In2Te3 [I4_1md, #109], tellurium interstitial (Te_i), growth conditions most conducive to defect formation | r2SCAN+rVV10 with HSE06 band edges (remark: further charges may be stable) | charge-state 0 formation energy (E_F at the VB maximum) 0.31 eV | charge-state -1 formation energy (E_F at the VB maximum) 1.95 eV | charge-state -2 formation energy (E_F at the VB maximum) 3.29 eV